formula	space group	system	functional	result
Ag2MgGeO4 (100) surface	I-4, #82	O termination above O and Ag2MgGe	DFT-r2SCAN	outer atoms move out from slab middle (O) -0.37 Å
FeCo6Al5 (021) surface	Cmmm, #65	a half layer of Al termination above Co, Al, Co, Al, Co and Fe	DFT-r2SCAN	outer atoms move out from slab middle (Al) -0.14 Å
TiW2AlC2 (10-10) surface	P63/mmc, #194	0.5 Al (out of TiAl) termination above W (out of WC), C (out of WC), TiAl0.5 (out of TiAl) and WC	DFT-r2SCAN	outer atoms move out from slab middle (Al) -0.14 Å
monoclinic caesium hydrogen sulphate (010) surface	-	a half layer of O termination above O	DFT-r2SCAN	outer atoms move out from slab middle (O) 0.00 Å
Ag3HfF7 (010) surface	Cm, #8	AgF termination above F	DFT-r2SCAN	outer atoms move out from slab middle (F) -0.07 Å; outer atoms move out from slab middle (Ag) -0.30 Å
MgAu2F8	C2/m	(110) surface, ending in F over AuF	r²SCAN+rVV10	outer atoms move out from slab middle (F) 0.42 Å
BaLaPt2Zn2 (0001) surface	P-3m1, #164	a half layer of Ba termination above Zn	DFT-r2SCAN	outer atoms move out from slab middle (Ba) -0.39 Å
Sc3Ru3As2P (10-10) surface	P-62m, #189	Sc termination above As	DFT-r2SCAN	outer atoms move out from slab middle (Sc) -0.13 Å
Gd2Ti2O7 (gadolinium titanate)	Cmc21, #36	(100) surface, Gd2Ti2O7 termination above Gd2Ti2O7	DFT-r2SCAN	outer atoms move out from slab middle (Ti) -0.09 Å
Sc2NiAl8 (113) surface	P4/mmm, #123	2 Al termination above ScAl	DFT-r2SCAN	outer atoms move out from slab middle (Al) 0.08 Å
RhSn2 (001) surface	Cmce, #64	a half layer of Sn termination above Sn	DFT-r2SCAN	outer atoms move out from slab middle (Sn) -0.16 Å
BaYFe2O5 (112) surface	P4/mmm, #123	Fe termination above 2 O	r²SCAN+U	outer atoms move out from slab middle (Fe) -0.48 Å
Mo2B3 (010) surface	Cmcm, #63	Mo termination above B	DFT-r2SCAN	outer atoms move out from slab middle (Mo) -0.10 Å
CaPt3P	P4/nmm	(201) surface, ending in P over Pt	DFT-r2SCAN	outer atoms move out from slab middle (P) -0.05 Å
LiScSi2O6 pyroxene (110) surface	C2/c, #15	O termination above Sc	DFT-r2SCAN	outer atoms move out from slab middle (O) 0.11 Å
GdNiSb2	P4/nmm	(101) surface, ending in Sb over NiSb	DFT-r2SCAN	outer atoms move out from slab middle (Sb) 0.16 Å
In4Se3S2 (31-2) surface	C2/m, #12	S termination above In4Se3	r²SCAN+rVV10	outer atoms move out from slab middle (S) 0.61 Å
HP-bismuth sesquioxide (10-10) surface	-	O termination above O	DFT-r2SCAN	outer atoms move out from slab middle (O) -0.59 Å
K6Na3AlSb4 (10-10) surface	P63/mmc, #194	2 Sb termination above 2 K	r²SCAN+rVV10	outer atoms move out from slab middle (Sb) -0.19 Å
LiRh	P-6m2	(0001) surface, ending in half a plane of Li over Rh	DFT-r2SCAN	outer atoms move out from slab middle (Li) -0.27 Å
olivine-type Mg2SiS4 (201) surface	-	S termination above a half layer of Mg, MgS and S	DFT-r2SCAN	outer atoms move out from slab middle (S) 0.07 Å
IrCuAl2 (110) surface	Cmme, #67	IrCuAl2 termination above IrCuAl2	DFT-r2SCAN	outer atoms move out from slab middle (Ir) -0.15 Å; outer atoms move out from slab middle (Cu) -0.03 Å
Ba2Pd(PO4)2 (20-1) surface	C2/m, #12	Ba termination above O	DFT-r2SCAN	outer atoms move out from slab middle (Ba) -0.31 Å
HfRh4Zn3 (101) surface	P4/mmm, #123	a half layer of Zn termination above 2 Rh	DFT-r2SCAN	outer atoms move out from slab middle (Zn) -0.13 Å